[r²SCAN+U] MnGaTaO6 in P4_2nm: largest local spin moment inside an integration sphere = 2.62 μ_B, ΔE (lowest non-altermagnetic order minus lowest altermagnetic order) = -6.7 meV per magnetic atom
[r2SCAN] HfCrSb4 in Cm: compression modulus = 62 GPa